Computed values

| Compound | System | Functional | Remark | Ru-C bond length in the transition state (breaking bond) [Å] | Magnitude of the TS imaginary frequency with the slab atoms held fixed [cm-1] | Total net Bader charge of the adsorbed species in the TS geometry [e] | Zero-point vibrational energy correction to the forward reaction barrier [eV] |
|---|---|---|---|---|---|---|---|
| reaction Ru(CH3)Cp(CO)2* → RuCp(CO)2* + CH3* on Ru(0001) precovered with 7.5 NH per nm² | slab cell with a surface area of 1.59 nm² | rev-vdW-DF2 | the layer has a lower arrangement that the search missed | 2.56 | 256 | -0.99 | -0.05 |